amorphous InGaZnO4 (cooled at 3 K/ps), O atom (bonded to 2 In, 1 Ga and 1 Zn; to 1 In, 1 Ga and 1 Zn without the defect; 2.85 Å from the defect) at interstitial H (charge -1; as H on metal; nearest metals Zn at 1.6 Å, Zn at 1.8 Å, Ga at 3.0 Å, Zn at 3.4 Å and Zn at 3.4 Å) by HSE06 on r²SCAN geometries (remark: such values missed their lab check; a learned potential made the glass; usually not the lowest form at this charge; includes a lasting rearrangement of the glass) -> ¹⁷O quadrupole coupling constant (C_Q) 2.50 MHz